First-principles data

When intermetallic Mg4RhPt2Au (R-3m) is calculated with r2SCAN, the states at Fermi level with spin-orbit coupling is 0.47 per eV per atom.
When Pd6PtAg5 (Immm) is calculated with r2SCAN, the states at Fermi level with spin-orbit coupling is 0.68 per eV per atom.